Calculations on trigonal HfNbN (P3m1) (on the lattice of HfMoN) with DFT (r2SCAN) yield a resistivity times mean free path, ρλ (in the basal plane) of 29.08 10⁻¹⁶ Ω m² and a resistivity times mean free path, ρλ (along c) of 24.52 10⁻¹⁶ Ω m². Calculations on B2 TiRu (Pm-3m) with DFT (PBEsol) yield an elastic Debye temperature of 500.6 K.